Calculated properties

Within GGA-PBE, In2GaAl3P6 [Cm] is found to have a mean distance from the P site to its 4 nearest neighbours of 2.449 Å.